Computed values

Ga-site-doped InGaZnO₄ (R3m, W/(W + Ga) = 6.25 at.%, N_W = 7.7×10²⁰ cm⁻³), Ga and Zn in different layers, q = 0 dopant with periodic images, r2SCAN lattice of the undoped host, site point group 3m, no SOC | TASK on r2SCAN geometries (remark: not checked against measurements; another form is close in energy, and other methods may prefer it) | mean energy of the majority-spin W d level in the conduction band relative to the VBM 3.98 eV | bottom of the majority-spin W d level in the conduction band, above the valence band edge 3.94 eV | top of the majority-spin W d level in the conduction band above the valence band edge 4.02 eV | fractional occupation of the majority-spin W d level in the CB 0.0 % | percentage of the majority-spin W d level in the conduction band residing on W 65 %